Computed values

PBE predicts that orthorhombic Cu5NiTb (Pnma, No. 62) has a volume of 14.3 Å³/atom. rev-vdW-DF2 predicts that PbSnS2 (Cm) has a volume of 25.5 Å³/atom. PET-OMAD-S (machine-learned potential) gives GeInSbSe4 (I-4m2) a volume of 24.7 Å³/atom. SevenNet-l3i5 (machine-learned potential) gives orthorhombic Co3Fe (Pmm2, No. 25) a volume of 10.9 Å³/atom. PBE gives orthorhombic ordered Ge0.875Si0.125 (Pmm2, No. 25) (under biaxial strain of -1.5% in the (100) plane) a volume of 23.1 Å³/atom. PBEsol predicts that trigonal AlYN2 (P3m1, No. 156) (under biaxial strain of -2.4% in the (0001) plane) has a volume of 13.7 Å³/atom. PBE predicts that cubic SnPtCuIn (F-43m, No. 216) has a volume of 19.1 Å³/atom. SevenNet-l3i5 (machine-learned potential) predicts that AgCuGa2Se4 (I-4) (+2% biaxial strain in the (001) plane) has a volume of 24.5 Å³/atom. PBEsol gives monoclinic TeMoN3F3 (Cm, No. 8) (remark: doubtful) a volume of 20.8 Å³/atom. PBE+D3 predicts that orthorhombic AlAgKF5 (Pmmm, No. 47) has a volume of 16.1 Å³/atom. RPBE gives Sc3AlN4 (Cmmm) (+0.8% biaxial strain in the (001) plane) a volume of 11.1 Å³/atom. PBE predicts that monoclinic Sn2Cu3Ag3 (Pm, No. 6) (uniaxially strained by +1% along [001]) has a volume of 17.4 Å³/atom. PBEsol gives FeNiBi2 (Cmmm) a volume of 19.5 Å³/atom. LDA predicts that rhombohedral NbTaCuNaO6 (R3, No. 146) has a volume of 11.0 Å³/atom. GFN1-xTB (tight binding) gives rock-salt aluminium phosphide (Fm-3m, No. 225) a volume of 17.4 Å³/atom. RPBE predicts that B2 CaCd (Pm-3m) has a volume of 30.2 Å³/atom.